Calculated properties

Crystal  Symmetry  Case  Method  Remark  Result  measured
Sn2Mo2S7Te  #8  -  r²SCAN  -  DOS within ~0.4 eV of EF 0.377 states/eV per atom  -
Mg6InSn  #123  Tl substitutional on In, 1 in 8  r²SCAN+SOC  doubtful: it includes the strain energy of another functional's geometry  substitution energy E_sub 0.17 eV  -
(001) CaPd4P2 surface  #136  5.5 Å film  r²SCAN  -  γ_surf 1.27 J/m2  -
ScRu2Ge2  #139  neutral Ge self-interstitial, 25-atom cell, from the pure elements  GGA-PBEsol  -  formation enthalpy 1.65 eV  -
Ga-III  I4/mmm  (001) surface, 11.2 Å film  HSE12s  -  E_vac − EF 4.07 eV  Ga (Cmce): work function 4 eV
(111) Ti3In surface  #221  4.7 Å film  vdW-DF3-opt2  -  DOS within ~0.2 eV of EF 2.115 states/eV per atom  -
(110) ScHfIrPd surface  #216  11.5 Å film  r²SCAN+SOC  doubtful: it includes the strain energy of another functional's geometry  γ_surf 1.51 J/m2  -
TaNbCAs  #186  -  r²SCAN  -  DOS within ~0.4 eV of EF 0.320 states/eV per atom  -
(11-20) ZnMoF6 surface  #148  5.2 Å film  r²SCAN+rVV10  -  largest local spin magnetic moment μ_spin 1.162 μB  -
Nb2Co7  -  film, in (001) orientation,, about 12 Å thick, with Ru for the outermost Co  PBEsol+DMFT  -  largest local d moment surviving at long times in the paramagnet 0.425 μB; highest instantaneous on-site magnetic moment of the d electrons 1.740 μB; m*/m_band 1.517  -
(110) SrCaO2 surface  #123  7.4 Å film  r²SCAN+D3(BJ)-ATM  -  E_vac − E_CBM 0.86 eV  -
(110) MgAgSn surface  #216  4.6 Å film  HSE  -  E_vac − EF 4.19 eV  -
Ca2BiPO6  #36  -  GGA-PBEsol  -  mean electronic dielectric constant ε∞ 3.662; directionally averaged long-wavelength refractive index 1.914  -
Sn3Si3CGe5  Cm  neutral Ge vacancy (site 2 of 5), 36-atom cell  r²SCAN  -  DOS within ~0.4 eV of EF 0.161 states/eV per atom  -
Zr5In3  Fmmm  -  r²SCAN+rVV10  -  DOS within ~0.2 eV of EF 0.973 states/eV per atom  -
TiPd6In  P4/mmm  neutral In-on-Ti antisite, 32-atom cell, from the pure elements  HSE  doubtful: it includes the strain energy of another functional's geometry  formation enthalpy 1.05 eV  -